Simulation summary

| compound | space group | functional | result |
|---|---|---|---|
| Sc₂MnPt₃Si₄ | P-4m2 | DFT (r2SCAN) | Sc-3d N(E_F) per eV per Sc atom 0.62; Mn-3d N(E_F) per eV per Mn atom 0.31; Pt-5d N(E_F) per eV per Pt atom 0.15; Si-3p N(E_F) per eV per Si atom 0.22 |
| MnGaSn₂S₅ | Cmc2₁ | r2SCAN+rVV10 | Mn-3d N(E_F) per eV per Mn atom 0.11; Ga-4s N(E_F) per eV per Ga atom 0.002; Ga-4p N(E_F) per eV per Ga atom 0.004; Sn-5s N(E_F) per eV per Sn atom 0.034; Sn-5p N(E_F) per eV per Sn atom 0.019; S-3p N(E_F) per eV per S atom 0.056 |
| Th₇Fe₃ | P6₃mc | DFT (r2SCAN) | Th-6d N(E_F) per eV per Th atom 0.75; Th-5f N(E_F) per eV per Th atom 0.25; Fe-3d N(E_F) per eV per Fe atom 0.70 |
| La₂Rh₃SnGe₄ | P-4m2 | DFT (r2SCAN) | La-5d N(E_F) per eV per La atom 0.49; La-4f N(E_F) per eV per La atom 0.068; Rh-4d N(E_F) per eV per Rh atom 0.42; Sn-5s N(E_F) per eV per Sn atom 0.076; Sn-5p N(E_F) per eV per Sn atom 0.15; Ge-4s N(E_F) per eV per Ge atom 0.040 |